First-principles data

crystal	symmetry	case	functional	remark	result
titanium tin bismuth nitride (Ti₄SnBiN₂)	P6̄m2	-	r2SCAN meta-GGA	-	a-axis length 3.240 angstrom; unit cell dimension c 13.18 angstrom; calculated density 7.581 g cm⁻³; mean nearest-neighbor separation 2.328 angstrom; closest atom–atom distance 2.110 angstrom
barium magnesium zinc germanide (Ba₂MgZnGe₂)	C2/m	-	EV93	-	DOS within ~0.4 eV of E_F 0.280 states/eV per atom
calcium zinc silicide (Ca₃Zn₂Si₄)	C2/m	(010)-oriented surface, d_slab = 4.1 Å	DFT-LDA	-	DOS within ~0.2 eV of E_F 0.629 states/eV per atom
calcium lanthanum oxide (CaLa₂O₄)	Fd3̄m	neutral Ca vacancy, 28-atom supercell	DFT (PBEsol)	-	average outward relaxation of the first-neighbor shell around the defect 0.289 angstrom; max. displacement of host atoms 0.299 angstrom
In7PbO12	P-1	far pair	HSE06 hybrid DFT	-	calculated largest spacing between adjacent energy levels near the Fermi level 1.296 eV; calculated E_gap (HOMO-LUMO) 1.296 eV
CdI2-type nickel dioxide	-	substitutional Cr on the Ni site, substitution level 1/9	r2SCAN+D3(BJ)	-	a-axis length 2.785 angstrom; unit cell dimension c 4.404 angstrom; mean dopant-site bond length (CN = 6) 1.895 angstrom; relative change in mean atomic volume 1.091 %
yttrium hafnium phosphide (YHfP₂)	R3̄m	(112̄0)-oriented surface, d_slab = 5.7 Å	DFT (PBEsol)	-	specific surface energy 1.74 J/m^2
ScTiNi4Ga2	P-6m2	neutral Sc vacancy, 32-atom cell, from the pure elements	DFT (PBEsol)	-	formation enthalpy 4.29 eV
cobalt tantalum selenide (CoTa₂Se₆)	C2/m	-	PBEsol+DMFT	-	largest long-lived d-shell local moment in the paramagnetic state 0.959 μ_B; maximum equal-time d-shell moment 1.500 μ_B; effective mass enhancement 3.238
ZrCo4Au	F-43m	Pt substituting for Co, 1 in 16	PBEsol+DMFT	-	largest long-lived d-shell local moment in the paramagnetic state 0.728 μ_B; maximum equal-time d-shell moment 1.574 μ_B
Y₆FeSn₂ intermetallic	P6̄2m	(101̄0)-oriented surface, d_slab = 7.0 Å	DFT (PBEsol)	-	mean nearest-neighbor separation 2.962 angstrom; z_max − z_min of the slab's atomic positions 5.208 angstrom; closest atom–atom distance 2.800 angstrom
zirconium oxide (Zr₃O)	P6₃22	substitutional Nb on the Zr site, substitution level 1/18	HSE06 hybrid DFT	-	energy of substitution 0.78 eV
hafnium nickel germanide (Hf₄NiGe)	I422	(100)-oriented surface, d_slab = 9.7 Å	PET-OMat-S (machine-learned potential)	-	specific surface energy 1.94 J/m^2
nickel niobium germanide (NiNbGe₂)	P4/nmm	-	DFT (PBEsol)	-	a-axis length 3.652 angstrom; unit cell dimension c 8.734 angstrom
hafnium tantalum titanium selenide (HfTaTi₂Se₈)	Cm	atomically thin sheet, 1-layer	DFT-LDA	-	DOS within ~0.2 eV of E_F 0.426 states/eV per atom
Mo₂SSe₂Te	Cm	-	rVV10	-	calculated largest spacing between adjacent energy levels near the Fermi level 0.603 eV; calculated E_gap (HOMO-LUMO) 0.603 eV
Zr₄GaAl intermetallic	P4/mcc	neutral Al vacancy, 24 atoms per supercell, pure elements as reference	r2SCAN+SOC	-	formation enthalpy 2.45 eV
yttrium aluminum germanide (Y₃Al₄Ge₂)	P31m	substitutional Sb on the Ge site, substitution level 1/6	vdW-DF-C09	-	DOS within ~0.4 eV of E_F 0.423 states/eV per atom
scandium manganese aluminum sulfide (ScMnAlS₄)	Imma	neutral Sc vacancy, 28 atoms per supercell, pure elements as reference	r2SCAN meta-GGA	-	formation enthalpy 7.34 eV
Y4RuCu2Zn	R-3m	-	MACE-MPA-0 (machine-learned potential)	without LO-TO splitting	highest optical phonon frequency at Γ 148 cm⁻¹
scandium indium gallium nitride (ScIn₆GaN₈)	Pm	neutral N vacancy (site 7 of 8), 32 atoms per supercell, pure elements as reference	MACE-MPA-0 (machine-learned potential)	-	formation enthalpy 2.16 eV
barium strontium platinum boride (BaSrPt₈B₂)	P6/mmm	neutral Pt-on-B antisite, 36 atoms per supercell, pure elements as reference	SevenNet-0 (machine-learned potential)	-	formation enthalpy 2.94 eV
BiMnSe₂I	C2/m	substitutional Si on the Bi site, doped with 25% silicon	DFT (PBEsol)	not the ground state	calculated E_gap (HOMO-LUMO) 0.000 eV; calculated largest spacing between adjacent energy levels near the Fermi level 0.252 eV
barium iridium manganese oxide (Ba₂IrMnO₆)	Fm3̄m	neutral Mn vacancy, 40 atoms per supercell, pure elements as reference	r2SCAN+rVV10	-	formation enthalpy 4.97 eV